DFT results

With HSE06 hybrid DFT, we obtain for Y on Hf's site in HfO2 (space group Pca21) (charge +1, spin 1, about C1 symmetry, nucleus: O with 3 Hf at 2.07 to 2.18 Å, 6.69 Å from the atom with the most spin) (remark: a lower, rearranged state exists; the defect's images may have set the spin's place; the electron may be partly the host's own) an isotropic ¹⁷O hyperfine coupling a of -3.29 MHz, an axial ¹⁷O hyperfine coupling b (A∥ = a + 2b) of -3.56 MHz, a quadrupole coupling eQVzz/h of ¹⁷O of 0.92 MHz, a field-gradient asymmetry η of 0.69, a net spin on the atom (in its Voronoi cell) of 0.040 electrons and a net s spin on the atom (in its PAW sphere) of 0.001 electrons.